{"compound": "CoAgTe₄", "space_group": "No. 10", "system": "pressure: 0.5 GPa", "method": "SevenNet-l3i5 (machine-learned potential)", "min. optical phonon freq. at Γ (imag. as negative) [cm^-1]": 46.43}
{"compound": "LaSc4", "space_group": "I4/mmm", "system": "+2.4% uniaxial strain along [001], other dimensions held", "method": "SevenNet-l3i5 (machine-learned potential)", "min. optical phonon freq. at Γ (imag. as negative) [cm^-1]": 57.88}
{"compound": "Co₂Al₂Ge", "space_group": "No. 164", "method": "MACE-MPA-0 (machine-learned potential)", "min. optical phonon freq. at Γ (imag. as negative) [cm^-1]": 139.2}
{"compound": "Ti₄AuInC₂", "space_group": "No. 187", "method": "SevenNet-0 (machine-learned potential)", "min. optical phonon freq. at Γ (imag. as negative) [cm^-1]": 53.67}
{"compound": "PbTe", "space_group": "P63/mmc", "system": "-0.8% uniaxial strain along [11-20]", "method": "GAM", "min. optical phonon freq. at Γ (imag. as negative) [cm^-1]": -57.11}
{"compound": "RbLi2Sb", "space_group": "Fm-3m", "method": "SevenNet-l3i5 (machine-learned potential)", "min. optical phonon freq. at Γ (imag. as negative) [cm^-1]": 79.97}
{"compound": "MoPd3", "space_group": "Pmmn", "method": "SevenNet-0 (machine-learned potential)", "min. optical phonon freq. at Γ (imag. as negative) [cm^-1]": 76.21}
{"compound": "ZrHfS₃Te", "space_group": "No. 156", "system": "(0001) in-plane biaxial strain of +0.5%", "method": "r2SCAN+rVV10", "min. optical phonon freq. at Γ (imag. as negative) [cm^-1]": 18.39}
{"compound": "Ta₂W₃", "space_group": "No. 166", "method": "r²SCAN", "min. optical phonon freq. at Γ (imag. as negative) [cm^-1]": 157.1}
{"compound": "LaAu2Sn2", "space_group": "P21/m", "method": "HSE", "min. optical phonon freq. at Γ (imag. as negative) [cm^-1]": 23.09}
{"compound": "Li3CeBi2", "space_group": "P-3m1", "system": "-0.75% biaxial strain in the (10-10) plane", "method": "r²SCAN", "min. optical phonon freq. at Γ (imag. as negative) [cm^-1]": 64.58}
{"compound": "Zr₂N", "space_group": "No. 166", "method": "r²SCAN", "min. optical phonon freq. at Γ (imag. as negative) [cm^-1]": 157.9}